First-principles data

Within r2SCAN meta-GGA, a Ga atom (neighbours O at 1.88, 1.90, 1.94 and 1.97 Å; H at 1.74 Å; nearest metal Ga at 2.93 Å; 1.74 Å from the defect) at an O vacancy holding two H (charge 0; as two H on metals; the missing O was bonded to 3 Ga; nearest metals Ga at 1.7 Å, Ga at 1.9 Å, Ga at 2.1 Å, Zn at 2.9 Å and Ga at 3.0 Å) in amorphous gallium zinc oxide with an atomic Ga:Zn ratio of 5:1 (remark: such values missed their lab check; a learned potential made the glass) is found to have a quadrupole interaction constant C_Q of the ⁷¹Ga nucleus of 21.8 MHz and a η (EFG) of 0.40. Within LAK on r²SCAN geometries, a Ga atom (bonded to 4 O; to 5 O without the defect; 3.97 Å from the defect) at an O vacancy (charge +2; the missing O was bonded to 3 Ga; nearest metals Ga at 2.1 Å, Ga at 2.4 Å, Ga at 3.0 Å, Ga at 3.1 Å and Ga at 3.6 Å) in amorphous indium gallium oxide with an atomic In:Ga ratio of 1:5 (remark: such values missed their lab check; a learned potential made the glass; includes a lasting rearrangement of the glass) is found to have a quadrupole interaction constant C_Q of the ⁷¹Ga nucleus of 26.9 MHz. A Ga atom (bonded to 4 O; 3.81 Å from the defect) at an O vacancy holding one H (charge +1; as H on metal; the missing O was bonded to 3 Ga; nearest metals Ga at 1.9 Å, Ga at 2.0 Å, Ga at 2.4 Å, Ga at 2.8 Å and Ga at 3.6 Å) in amorphous Ga2O3 was studied in LAK on r²SCAN geometries (remark: such values missed their lab check; a learned potential made the glass), where its quadrupole interaction constant C_Q of the ⁷¹Ga nucleus equals 28.2 MHz. Within HSE06 on r²SCAN geometries, a Ga atom (bonded to 4 O; 3.49 Å from the defect) at interstitial H (charge -1; as a hydroxyl; nearest metals Ga at 2.3 Å, Zn at 2.5 Å, Ga at 2.7 Å, Zn at 2.8 Å and Ga at 2.9 Å) in amorphous gallium zinc oxide with an atomic Ga:Zn ratio of 2:1 (remark: such values missed their lab check; a learned potential made the glass; metals trap two of the electrons) is found to have a quadrupole interaction constant C_Q of the ⁷¹Ga nucleus of -15.0 MHz. A Ga atom (bonded to 4 O; to 5 O without the defect; 3.90 Å from the defect) at an O vacancy holding one H (charge -1; as H on metal; the missing O was bonded to 2 In and 2 Ga; nearest metals Ga at 1.7 Å, Ga at 1.9 Å, In at 2.9 Å, In at 3.4 Å and In at 3.4 Å) in a-In–Ga–Zn–O with cation ratio In:Ga:Zn = 3:2:1 was studied in HSE06 on r²SCAN geometries (remark: such values missed their lab check; a learned potential made the glass; it may ionize in a larger cell; metals trap two of the electrons, and in HSE06 such forms are almost never as stable as charge +1; includes a lasting rearrangement of the glass), where its quadrupole interaction constant C_Q of the ⁷¹Ga nucleus equals 23.2 MHz. A Ga atom (bonded to 4 O; 3.67 Å from the defect) at an O vacancy with one H 3.8 Å away (charge -1; as H on metal; the missing O was bonded to 3 Ga; the metals nearest to the vacant site are Ga at 1.4 Å, In at 2.1 Å, Zn at 2.4 Å, Ga at 3.3 Å and Ga at 3.4 Å) in a-In–Ga–Zn–O with cation ratio In:Ga:Zn = 1:3:2 was studied in HSE06 on r²SCAN geometries (remark: such values missed their lab check; a learned potential made the glass; metals trap two of the electrons, and in HSE06 such forms are almost never as stable as charge +1), where its quadrupole interaction constant C_Q of the ⁷¹Ga nucleus equals -18.3 MHz. Within HSE06 on r²SCAN geometries, a Ga atom (bonded to 4 O; 3.43 Å from the defect) at an O vacancy (charge +2; the missing O was bonded to 2 In and 1 Ga; nearest metals Ga at 2.0 Å, In at 2.5 Å, In at 3.0 Å, In at 3.2 Å and Ga at 3.4 Å) in amorphous indium gallium oxide with an atomic In:Ga ratio of 3:1 (remark: such values missed their lab check; a learned potential made the glass; includes a lasting rearrangement of the glass) is found to have a quadrupole interaction constant C_Q of the ⁷¹Ga nucleus of 20.6 MHz. Within HSE06 on r²SCAN geometries, a Ga atom (bonded to 5 O; 3.08 Å from the defect) at interstitial H (charge -1; as a hydroxyl; nearest metals Ga at 2.5 Å, In at 2.7 Å, In at 3.0 Å, Ga at 3.1 Å and Zn at 3.1 Å) in a-In–Ga–Zn–O with cation ratio In:Ga:Zn = 1:2:1 (remark: such values missed their lab check; a learned potential made the glass; it may ionize in a larger cell; metals trap two of the electrons, and in HSE06 such forms are almost never as stable as charge +1) is found to have a quadrupole interaction constant C_Q of the ⁷¹Ga nucleus of 9.9 MHz. A Ga atom (neighbours O at 1.83, 1.88 and 1.89 Å; H at 1.62 Å; nearest metal Zn at 2.82 Å; 1.62 Å from the defect) at an O vacancy holding one H (charge -1; as H on metal; the missing O was bonded to 1 Ga and 3 Zn; nearest metals Ga at 1.8 Å, Zn at 2.1 Å, Zn at 2.2 Å, Zn at 2.8 Å and Zn at 3.2 Å) in amorphous gallium zinc oxide with an atomic Ga:Zn ratio of 1:2 was studied in LAK on r²SCAN geometries (remark: such values missed their lab check; a learned potential made the glass; metals trap two of the electrons, and in HSE06 such forms are almost never as stable as charge +1), where its quadrupole interaction constant C_Q of the ⁷¹Ga nucleus equals 14.0 MHz and its η (EFG) equals 0.40. Within HSE06 on r²SCAN geometries, a Ga atom (neighbours O at 1.85, 1.90, 2.04, 2.30 and 2.32 Å; H at 1.62 Å; nearest metal In at 2.96 Å; 1.62 Å from the defect) at interstitial H (charge -1; as H on metal; nearest metals Ga at 1.6 Å, In at 2.1 Å, Ga at 2.8 Å, Ga at 2.8 Å and Ga at 2.8 Å) in amorphous indium gallium oxide with an atomic In:Ga ratio of 1:2 (remark: such values missed their lab check; a learned potential made the glass; usually not the lowest form at this charge) is found to have a quadrupole interaction constant C_Q of the ⁷¹Ga nucleus of -32.9 MHz and a η (EFG) of 0.66. A Ga atom (bonded to 4 O at 1.83 to 1.87 Å) (the higher in coupling of 2 such) in a-In–Ga–Zn–O with cation ratio In:Ga:Zn = 1:3:6 (defect-free, quenched sample 7) was studied in r²SCAN with semicore states (remark: such values missed their lab check; a learned potential made the glass), where its quadrupole interaction constant C_Q of the ⁷¹Ga nucleus equals 11.7 MHz. Within HSE06 on r²SCAN geometries, a Ga atom (bonded to 5 O; 3.78 Å from the defect) at an O vacancy holding one H (charge -1; as H on metal; the missing O was bonded to 1 In, 1 Ga and 2 Zn; nearest metals Zn at 1.9 Å, Zn at 2.0 Å, Ga at 2.2 Å, In at 2.2 Å and Ga at 3.4 Å) in amorphous In-Ga-Zn oxide (In:Ga:Zn = 1:4:1) (remark: such values missed their lab check; a learned potential made the glass; metals trap two of the electrons, and in HSE06 such forms are almost never as stable as charge +1; includes a lasting rearrangement of the glass) is found to have a quadrupole interaction constant C_Q of the ⁷¹Ga nucleus of 12.3 MHz.